First-principles data

monoclinic O2Zr, S dopant on an O site (SO), 3-fold Zr-coordinated O site, mean distance 2.09 Å, total magnetic moment 0 μB for q = +2 and 1 μB for q = +1 by DD-r²SCAN (remark: it has rearranged away from the named sites; a lower electronic state was found; one charge is never the lowest (negative U); such values missed their lab check) => Franck–Condon relaxation energy in charge state +2 after a vertical transition from charge state +1 2.49 eV, Huang-Rhys parameter for charge state +2, from the relaxed geometry of charge state +1 42, ħω_eff, charge state q = +2, along the +2/+1 configuration coordinate 58 meV, Franck–Condon relaxation energy in charge state +1 after a vertical transition from charge state +2 2.12 eV, Huang-Rhys parameter for charge state +1, from the relaxed geometry of charge state +2 66, ħω_eff, charge state q = +1, along the +2/+1 configuration coordinate 29 meV
α-quartz O2Si, F dopant on an O site (FO), total magnetization (μB): 0 for q = +1, 1 for q = 0 by r2SCAN meta-GGA (remark: one charge is never the lowest (negative U); such values missed their lab check) => Franck–Condon relaxation energy in charge state +1 after a vertical transition from charge state 0 3.12 eV